First-principles data

| crystal | symmetry | theory | result |
|---|---|---|---|
| VCoAl2 | P4/mmm | r²SCAN | unscreened plasma energy of the conduction electrons 3.66 eV; energy of the lowest plasmon mode 18.95 eV; −ε_1/ε_2 at 633 nm 0.14; solar energy absorption of an opaque layer 44 %; visible light transmittance of a 10 nm film 30 %; average interband ε₂ between 800 and 2500 nm 36 |
| BaRhAuBi2 | P21/m | r²SCAN+rVV10 | unscreened plasma energy of the conduction electrons 4.01 eV; lowest bare plasma energy over all polarisations 2.89 eV; energy of the lowest plasmon mode 10.87 eV; −ε_1/ε_2 at 633 nm 0.18; solar energy absorption of an opaque layer 44 %; visible light transmittance of a 10 nm film 34 % |